compound  space group  experimental value  theory  remark  ΔE_f [eV/atom]
BaEuCu2Ga4  Amm2  -  DFT (PBEsol)  -  -0.39
Al4Ga2PN5  C2  -  PET-OMAD-S (machine-learned potential)  -  -0.63
Ti-Rh-Ni-Pd compound Ti4Rh8Ni3Pd  #139  -  DFT (PBEsol)  -  -0.60
ordered Cs1.5Na1.5As  #166  -  SCAN  doubtful: it includes the strain energy of another functional's geometry  -0.43
Ca6Sn2O (calcium tin oxide)  #164  -  DFT (r2SCAN)  -  -1.20
HfPdZn4  P4/mmm  -  r2SCAN+SOC  doubtful: it includes the strain energy of another functional's geometry  -0.28
SrPt2SnAs (strontium platinum tin arsenide)  #11  -  DFT (PBEsol)  -  -0.78
InBiO4  Cmmm  -  hybrid DFT (HSE06)  doubtful: it includes the strain energy of another functional's geometry  -1.09
1T-cobalt diselenide  -  CoSe2 (Pa-3): formation enthalpy -92.5 kJ/mol, or -0.32 eV/atom (298.15 K, from cell measurements at 343 to 431 K, electrochemical cell)  DFT-LDA  -  -0.39
Mg-Hf-Zn-Cd compound Mg2Hf2Zn3Cd  #69  -  PET-OMat-S (machine-learned potential)  -  -0.11
BaPdP  P-6m2  -  hybrid DFT (HSE06)  doubtful: it includes the strain energy of another functional's geometry  -1.08
Mo3WTe8  Pm  -  r2SCAN+SOC  doubtful: it includes the strain energy of another functional's geometry  -0.23
monoclinic indium niobate  -  -  DFT-LDA  doubtful: it includes the strain energy of another functional's geometry  -2.58
Sb2TeSe2  #12  -  BEEF-vdW  -  -0.23
GaP  P42/mnm  GaP (F-43m): formation enthalpy -103.8 kJ/mol (from red phosphorus)  DFT-LDA  doubtful: it includes the strain energy of another functional's geometry  -0.30
CN  #58  -  DFT (PBEsol)  -  0.18